[r2SCAN meta-GGA] AgCdAlTe3(103) [I-42d]: specific surface energy = 0.3 J m⁻²